First-principles data

formula  symmetry  system  method  electronic DOS in a window of about ±0.4 eV centered on the Fermi energy [states/eV per atom]
LaIr4Zn8  C2/m  -  MS0  0.412
Zr2ZnN  R-3m  Hf_Zr, on 1 of 14 sublattice sites  r2SCAN  0.434